| compound | space group | system | functional | remark | result |
|---|---|---|---|---|---|
| zeta-Nb₂O₅ | - | Ti incorporated on the Nb sublattice | r²SCAN | - | no. of unpaired e⁻ (charge +3) 0.0; no. of unpaired e⁻ (charge +2) 1; no. of unpaired e⁻ (charge -1) 0.0; m_loc(Ti), q = +2, PAW-sphere projection -0.03 μ_B |
| Al₇BN₈ | Cm, no. 8 | Zn incorporated on the B sublattice, ordered phase of the alloy | r²SCAN | - | no. of unpaired e⁻ (charge 0) 1; no. of unpaired e⁻ (charge -1) 0.0 |
| ordered Hf₀.₅Zr₀.₅O₂ | Cmmm, no. 65 | Si incorporated on the Hf sublattice | r²SCAN | the spin is unsure | no. of unpaired e⁻ (charge +3) 1; no. of unpaired e⁻ (charge +2) 0.0; no. of unpaired e⁻ (charge +1) 1; no. of unpaired e⁻ (charge 0) 0.0; no. of unpaired e⁻ (charge -1) 1; no. of unpaired e⁻ (charge -2) 2 |
| Si2CN4 | Aea2 | Al on Si's site | r²SCAN | - | no. of unpaired e⁻ (charge 0) 1; no. of unpaired e⁻ (charge -1) 0.0 |
| beta-SiC | - | Au incorporated on the C sublattice | r²SCAN | - | no. of unpaired e⁻ (charge +3) 0.0; no. of unpaired e⁻ (charge +2) 1; no. of unpaired e⁻ (charge +1) 0.0; no. of unpaired e⁻ (charge 0) 1; m_loc(Au), q = +2, PAW-sphere projection 0.11 μ_B |
| ZnInGaO₄ | R3m, no. 160 | Rh incorporated on the Ga sublattice | r²SCAN | the spin is unsure | no. of unpaired e⁻ (charge +2) 4; no. of unpaired e⁻ (charge +1) 3; no. of unpaired e⁻ (charge 0) 2; no. of unpaired e⁻ (charge -1) 1; m_loc(Rh), q = +2, PAW-sphere projection 2.09 μ_B; m_loc(Rh), q = +1, PAW-sphere projection 1.93 μ_B |
| WO₃ | P2₁/c, no. 14 | Ca incorporated on the W sublattice | r²SCAN | - | no. of unpaired e⁻ (charge -3) 1; no. of unpaired e⁻ (charge -4) 0.0 |
| monoclinic ZrO₂ | P2₁/c, no. 14 | Cl incorporated on the O sublattice, at the 4e position, surrounded by 3 zirconium and 1 oxygen atoms averaging 2.21 Å away | r²SCAN | - | no. of unpaired e⁻ (charge +1) 0.0; no. of unpaired e⁻ (charge 0) 1 |
| rhombohedral Sb₂Te₃ | R-3m, no. 166 | Fe incorporated on the Sb sublattice | r²SCAN+rVV10 | - | no. of unpaired e⁻ (charge 0) 5; no. of unpaired e⁻ (charge -1) 4; m_loc(Fe), q = 0, PAW-sphere projection 3.50 μ_B; m_loc(Fe), q = -1, PAW-sphere projection 3.33 μ_B |
| ScAl7N8 | Cm | interstitial P, an ordered alloy | r²SCAN | the spin is unsure; a lower state may be missing; the guest may have taken a host atom's site | no. of unpaired e⁻ (charge +5) 0.0; no. of unpaired e⁻ (charge -3) 0.0 |
| bixbyite In₂O₃ | - | Bi incorporated on the In sublattice, 24d site, 6-fold O coordination, mean distance 2.19 Å | r²SCAN | - | no. of unpaired e⁻ (charge +2) 0.0; no. of unpaired e⁻ (charge +1) 1; no. of unpaired e⁻ (charge 0) 0.0; m_loc(Bi), q = +1, PAW-sphere projection 0.12 μ_B |
| zinc blende GaAs | - | Zn at an interstitial site | r²SCAN | the spin is unsure; a lower state may be missing | no. of unpaired e⁻ (charge +2) 0.0; no. of unpaired e⁻ (charge +1) 1; no. of unpaired e⁻ (charge 0) 0.0; m_loc(Zn), q = +1, PAW-sphere projection 0.18 μ_B |
| zinc blende InSb | F-43m, no. 216 | Fe incorporated on the In sublattice | r²SCAN+rVV10 | - | no. of unpaired e⁻ (charge 0) 5; m_loc(Fe), q = 0, PAW-sphere projection 3.49 μ_B |
| w-InN | - | Fe incorporated on the In sublattice | r²SCAN | - | no. of unpaired e⁻ (charge +3) 2; no. of unpaired e⁻ (charge +2) 3; no. of unpaired e⁻ (charge +1) 4; no. of unpaired e⁻ (charge 0) 5; m_loc(Fe), q = +3, PAW-sphere projection 1.75 μ_B; m_loc(Fe), q = +2, PAW-sphere projection 2.89 μ_B |
| alpha-SnO | P4/nmm | interstitial Ta | r²SCAN+rVV10 | the spin is unsure; a lower state may be missing | no. of unpaired e⁻ (charge +2) 1; no. of unpaired e⁻ (charge 0) 1; m_loc(Ta), q = +2, PAW-sphere projection 0.11 μ_B; m_loc(Ta), q = 0, PAW-sphere projection 0.14 μ_B |
| corundum (Al₂O₃) | - | Mg at an interstitial site | r²SCAN | a lower state may be missing | no. of unpaired e⁻ (charge +2) 0.0; no. of unpaired e⁻ (charge +1) 1 |